Formula	Space group	System	Method	Remark	Result	observed
Fe2Sr2OSe2F2	I4/mmm	at 12 GPa	DFT (LDA)	-	electronic DOS in a window of about ±0.2 eV centered on the Fermi energy 0.668 states/eV per atom; spin polarisation near the Fermi level -28.61 %; highest spin magnetic moment among all atomic sites 3.035 μB	-
In3BN3P	P3m1	-1% biaxial strain in the (11-20) plane	DFT-PBEsol	without LO-TO splitting	top zone-centre optical mode 922 1/cm	-
K2HgSnSe4	I-42m	-1.5% biaxial strain in the (001) plane	SG4	-	calculated electronic band gap 1.48 eV	unstrained K2HgSnSe4 (tetragonal): band gap = 2.01 eV
NbRb2CsSe3Te	Cm	-	r2SCAN+D3(BJ)	doubtful: the cell and its end members may not have kept one structure	mixing enthalpy with respect to R3m Rb3NbSe3Te and R3m Cs3NbSe3Te -0.011 meV per atom	-
MgCaSb	I4/mmm	-	DFT (r2SCAN)	-	electronic DOS in a window of about ±0.2 eV centered on the Fermi energy 0.203 states/eV per atom	-
strontium orthosilicate (Sr2SiO4)	I4/mmm	-	rigid-ion Morse (force field)	without LO-TO splitting	top zone-centre optical mode 798 1/cm	-
zinc-blende beryllium sulfide	F-43m	-2% uniaxial strain along [110]	HSE12s	-	calculated minimum direct band gap 6.703 eV	-
Ga4InPAs4	Cm	-	hybrid DFT (HSE06)	-	mass per unit volume 5.133 g cm⁻³; mean nearest-neighbour distance 2.444 Å; cell parameter a 13.42 Å; cell parameter along the b axis 4.042 Å; c 9.926 Å; cell angle beta (conventional cell) 119.5 °	-
ScZr	Pmma	1 + 1 superlattice	DFT (r2SCAN)	-	intrinsic resistivity at 300 K 78.6 uOhm cm	-
MnInCu2Se4	I-42m	-	r2SCAN+rVV10	-	heat of formation -0.55 eV per atom	-
HfTiS3Se	Cm	-	DFT (LDA)	-	calculated electronic band gap 0.00 eV	-
CdAsSe3	R-3	-	HSE06+D3(BJ)	-	heat of formation -0.28 eV per atom	-
AlHf4PC2	P-6m2	-	hybrid DFT (HSE06)	-	electronic DOS in a window of about ±0.2 eV centered on the Fermi energy 0.303 states/eV per atom; modulus of rigidity (Hill average) 121.2 GPa; E_VRH 290.9 GPa; elastic stiffness coefficient c11 311.0 GPa; elastic stiffness coefficient c12 75.25 GPa; elastic stiffness coefficient c13 94.63 GPa	-
Pb3Sn3SeS5	Cm	-1.5% biaxial strain in the (100) plane	r2SCANh	-	calculated minimum direct band gap 1.259 eV	-
Mo3NbCN	Imm2	-	vdW-DF-cx	doubtful: it includes the strain energy of another functional's geometry	heat of formation -0.51 eV per atom	-
AsBi5	Cm	-	HSE06+D3(BJ)	-	calculated electronic band gap 0.00 eV	-